First-principles data

Compound & Symmetry & Functional & Result \\
\hline
PdPt3Ge2 & Pmc21 & r2SCAN & unscreened Drude plasma energy 3.82 eV; lowest bare plasma energy over all polarisations 2.81 eV; lowest bulk plasmon energy 17.52 eV; plasmonic quality factor −ε$_{1}$/ε$_{2}$ at 633 nm 0.01; solar-weighted absorptance of an optically thick sample 44 %; VLT (10 nm film) 22 % \\
AuIn6Bi2 & P2/m & r²SCAN+rVV10 & unscreened Drude plasma energy 4.44 eV; lowest bare plasma energy over all polarisations 3.59 eV; lowest bulk plasmon energy 11.02 eV; plasmonic quality factor −ε$_{1}$/ε$_{2}$ at 633 nm 0.46; solar-weighted absorptance of an optically thick sample 31 %; VLT (10 nm film) 15 % \\
Rh2Ga & P63/mmc & r2SCAN & unscreened Drude plasma energy 5.01 eV; lowest bare plasma energy over all polarisations 4.02 eV; lowest bulk plasmon energy 16.48 eV; plasmonic quality factor −ε$_{1}$/ε$_{2}$ at 633 nm 0.05; solar-weighted absorptance of an optically thick sample 35 %; VLT (10 nm film) 16 % \\
TaNb$_{4}$In & C2/m & r2SCAN & unscreened Drude plasma energy 3.99 eV; lowest bare plasma energy over all polarisations 3.12 eV; lowest bulk plasmon energy 19.72 eV; plasmonic quality factor −ε$_{1}$/ε$_{2}$ at 633 nm 0.06; solar-weighted absorptance of an optically thick sample 37 %; VLT (10 nm film) 20 % \\
Fe$_{2}$IrAl & F-43m & r2SCAN & unscreened Drude plasma energy 5.34 eV; lowest bulk plasmon energy 20.41 eV; plasmonic quality factor −ε$_{1}$/ε$_{2}$ at 633 nm 0.08; solar-weighted absorptance of an optically thick sample 42 %; VLT (10 nm film) 20 %; mean imaginary dielectric constant ε₂ due to interband transitions at wavelengths of 800 to 2500 nm 20 \\
CaPd$_{5}$ & P6/mmm & r2SCAN & unscreened Drude plasma energy 4.97 eV; lowest bare plasma energy over all polarisations 4.58 eV; lowest bulk plasmon energy 7.69 eV; plasmonic quality factor −ε$_{1}$/ε$_{2}$ at 633 nm 0.65; solar-weighted absorptance of an optically thick sample 33 %; VLT (10 nm film) 27 % \\
Cr$_{3}$Mn$_{5}$ & Cmmm & r2SCAN & unscreened Drude plasma energy 4.68 eV; lowest bare plasma energy over all polarisations 4.61 eV; lowest bulk plasmon energy 14.81 eV; solar-weighted absorptance of an optically thick sample 48 %; VLT (10 nm film) 47 %; hyperbolic spectral bandwidth Δ(ħω) 0.00 eV \\
SrZnGe$_{3}$ & I4mm & r2SCAN & unscreened Drude plasma energy 6.44 eV; lowest bare plasma energy over all polarisations 2.26 eV; lowest bulk plasmon energy 13.61 eV; solar-weighted absorptance of an optically thick sample 38 %; VLT (10 nm film) 25 %; hyperbolic spectral bandwidth Δ(ħω) 0.86 eV \\
TiNi$_{4}$Ga & C2/m & r2SCAN & unscreened Drude plasma energy 3.82 eV; lowest bare plasma energy over all polarisations 3.43 eV; lowest bulk plasmon energy 15.16 eV; solar-weighted absorptance of an optically thick sample 41 %; VLT (10 nm film) 18 %; hyperbolic spectral bandwidth Δ(ħω) 0.00 eV \\
ZrIn$_{3}$ & I4/mmm & r2SCAN & unscreened Drude plasma energy 4.48 eV; lowest bare plasma energy over all polarisations 4.23 eV; lowest bulk plasmon energy 12.84 eV; solar-weighted absorptance of an optically thick sample 44 %; VLT (10 nm film) 11 %; hyperbolic spectral bandwidth Δ(ħω) 0.00 eV \\
La$_{4}$RhAgAu$_{2}$ & R-3m & r2SCAN & unscreened Drude plasma energy 4.25 eV; lowest bare plasma energy over all polarisations 4.03 eV; lowest bulk plasmon energy 10.91 eV; solar-weighted absorptance of an optically thick sample 43 %; VLT (10 nm film) 27 %; hyperbolic spectral bandwidth Δ(ħω) 0.00 eV \\
Hf$_{3}$PdPt$_{12}$ & P4/mmm & r2SCAN & unscreened Drude plasma energy 3.64 eV; lowest bare plasma energy over all polarisations 2.30 eV; solar-weighted absorptance of an optically thick sample 41 %; VLT (10 nm film) 14 %; hyperbolic spectral bandwidth Δ(ħω) 0.00 eV; mean imaginary dielectric constant ε₂ due to interband transitions at wavelengths of 800 to 2500 nm 33 \\
Mg2ZnAl9 & P4/mmm & r2SCAN & unscreened Drude plasma energy 9.50 eV; lowest bare plasma energy over all polarisations 9.01 eV; lowest bulk plasmon energy 15.04 eV; plasmonic quality factor −ε$_{1}$/ε$_{2}$ at 633 nm 1.2; solar-weighted absorptance of an optically thick sample 12 %; VLT (10 nm film) 8 % \\
YIrGa$_{2}$ & Cmcm & r2SCAN & unscreened Drude plasma energy 4.69 eV; lowest bare plasma energy over all polarisations 4.15 eV; solar-weighted absorptance of an optically thick sample 44 %; VLT (10 nm film) 28 %; mean imaginary dielectric constant ε₂ due to interband transitions at wavelengths of 800 to 2500 nm 25 \\
Mg3AgZn & Pmmn & r2SCAN & unscreened Drude plasma energy 6.89 eV; lowest bare plasma energy over all polarisations 6.28 eV; lowest bulk plasmon energy 10.52 eV; plasmonic quality factor −ε$_{1}$/ε$_{2}$ at 633 nm 1.3; solar-weighted absorptance of an optically thick sample 20 %; VLT (10 nm film) 19 % \\
Ca2Cu3AgSn4 & P-4m2 & r2SCAN & unscreened Drude plasma energy 5.77 eV; lowest bare plasma energy over all polarisations 5.46 eV; lowest bulk plasmon energy 12.30 eV; plasmonic quality factor −ε$_{1}$/ε$_{2}$ at 633 nm 0.91; solar-weighted absorptance of an optically thick sample 35 %; VLT (10 nm film) 47 % \\
Nb$_{5}$Ir$_{7}$ & Pmm2 & r2SCAN & unscreened Drude plasma energy 4.92 eV; lowest bare plasma energy over all polarisations 3.09 eV; lowest bulk plasmon energy 13.37 eV; solar-weighted absorptance of an optically thick sample 35 %; VLT (10 nm film) 15 %; hyperbolic spectral bandwidth Δ(ħω) 0.00 eV \\
Ti$_{6}$PdGe & Pm-3 & r2SCAN & unscreened Drude plasma energy 2.57 eV; lowest bulk plasmon energy 16.45 eV; plasmonic quality factor −ε$_{1}$/ε$_{2}$ at 633 nm 0.72; solar-weighted absorptance of an optically thick sample 35 %; VLT (10 nm film) 27 %; mean imaginary dielectric constant ε₂ due to interband transitions at wavelengths of 800 to 2500 nm 62 \\
CuAgAu$_{6}$ & P4/mmm & r2SCAN & unscreened Drude plasma energy 7.73 eV; lowest bare plasma energy over all polarisations 7.46 eV; plasmonic quality factor −ε$_{1}$/ε$_{2}$ at 633 nm 3.1; solar-weighted absorptance of an optically thick sample 20 %; VLT (10 nm film) 53 %; hyperbolic spectral bandwidth Δ(ħω) 0.00 eV \\
Mg$_{2}$Rh$_{12}$P$_{7}$ & P-6 & r2SCAN & unscreened Drude plasma energy 2.12 eV; lowest bare plasma energy over all polarisations 1.62 eV; lowest bulk plasmon energy 21.13 eV; solar-weighted absorptance of an optically thick sample 47 %; VLT (10 nm film) 22 %; hyperbolic spectral bandwidth Δ(ħω) 0.00 eV \\
YPdZn & P-62m & r2SCAN & unscreened Drude plasma energy 3.81 eV; lowest bare plasma energy over all polarisations 3.18 eV; lowest bulk plasmon energy 12.31 eV; plasmonic quality factor −ε$_{1}$/ε$_{2}$ at 633 nm 0.54; solar-weighted absorptance of an optically thick sample 37 %; VLT (10 nm film) 35 % \\
Pd$_{8}$Ga$_{2}$P & P4/mmm & r2SCAN & unscreened Drude plasma energy 3.59 eV; lowest bare plasma energy over all polarisations 3.07 eV; plasmonic quality factor −ε$_{1}$/ε$_{2}$ at 633 nm 0.27; solar-weighted absorptance of an optically thick sample 38 %; VLT (10 nm film) 17 %; hyperbolic spectral bandwidth Δ(ħω) 0.00 eV \\
NdAu2Si2 & I4/mmm & r2SCAN & unscreened Drude plasma energy 5.18 eV; lowest bulk plasmon energy 15.15 eV; solar-weighted absorptance of an optically thick sample 45 %; VLT (10 nm film) 25 %; hyperbolic spectral bandwidth Δ(ħω) 0.00 eV; mean imaginary dielectric constant ε₂ due to interband transitions at wavelengths of 800 to 2500 nm 22 \\
Ca$_{5}$Cu$_{2}$In & I4/mcm & r2SCAN & unscreened Drude plasma energy 2.40 eV; lowest bulk plasmon energy 10.33 eV; plasmonic quality factor −ε$_{1}$/ε$_{2}$ at 633 nm 0.90; solar-weighted absorptance of an optically thick sample 34 %; VLT (10 nm film) 42 %; hyperbolic spectral bandwidth Δ(ħω) 0.00 eV \\
MgIr$_{4}$Zn$_{8}$ & I4/mmm & r2SCAN & unscreened Drude plasma energy 6.47 eV; lowest bare plasma energy over all polarisations 5.15 eV; lowest bulk plasmon energy 13.42 eV; plasmonic quality factor −ε$_{1}$/ε$_{2}$ at 633 nm 0.68; solar-weighted absorptance of an optically thick sample 37 %; VLT (10 nm film) 52 % \\
NpFe$_{2}$Si$_{2}$ & I4/mmm & r2SCAN & unscreened Drude plasma energy 2.29 eV; lowest bulk plasmon energy 16.80 eV; solar-weighted absorptance of an optically thick sample 47 %; VLT (10 nm film) 29 %; mean imaginary dielectric constant ε₂ due to interband transitions at wavelengths of 800 to 2500 nm 36 \\
BaSr$_{2}$Mg$_{2}$Ga$_{2}$ & R-3m & r2SCAN & unscreened Drude plasma energy 1.98 eV; lowest bare plasma energy over all polarisations 1.71 eV; lowest bulk plasmon energy 10.08 eV; plasmonic quality factor −ε$_{1}$/ε$_{2}$ at 633 nm 0.25; solar-weighted absorptance of an optically thick sample 47 %; VLT (10 nm film) 33 % \\
La$_{3}$Au$_{4}$Ga$_{2}$ & C2/m & r2SCAN & unscreened Drude plasma energy 3.59 eV; lowest bare plasma energy over all polarisations 3.27 eV; lowest bulk plasmon energy 12.35 eV; plasmonic quality factor −ε$_{1}$/ε$_{2}$ at 633 nm 0.47; solar-weighted absorptance of an optically thick sample 40 %; VLT (10 nm film) 34 % \\
Y$_{5}$PtIn$_{2}$ & Pbam & r2SCAN & unscreened Drude plasma energy 2.03 eV; lowest bare plasma energy over all polarisations 1.51 eV; lowest bulk plasmon energy 12.36 eV; plasmonic quality factor −ε$_{1}$/ε$_{2}$ at 633 nm 0.27; solar-weighted absorptance of an optically thick sample 45 %; VLT (10 nm film) 35 % \\
Ba$_{2}$RhIrSn$_{4}$ & Amm2 & r2SCAN & unscreened Drude plasma energy 3.86 eV; lowest bare plasma energy over all polarisations 2.85 eV; lowest bulk plasmon energy 11.88 eV; solar-weighted absorptance of an optically thick sample 49 %; VLT (10 nm film) 41 %; hyperbolic spectral bandwidth Δ(ħω) 0.00 eV \\
LaNiRhGa$_{2}$ & P4/nmm & r2SCAN & unscreened Drude plasma energy 3.72 eV; lowest bare plasma energy over all polarisations 2.82 eV; lowest bulk plasmon energy 12.70 eV; plasmonic quality factor −ε$_{1}$/ε$_{2}$ at 633 nm 0.08; solar-weighted absorptance of an optically thick sample 39 %; VLT (10 nm film) 24 % \\
TiNb$_{4}$Tc$_{5}$ & P4/mmm & r2SCAN & unscreened Drude plasma energy 5.68 eV; lowest bare plasma energy over all polarisations 5.27 eV; lowest bulk plasmon energy 10.97 eV; plasmonic quality factor −ε$_{1}$/ε$_{2}$ at 633 nm 0.03; solar-weighted absorptance of an optically thick sample 39 %; VLT (10 nm film) 12 % \\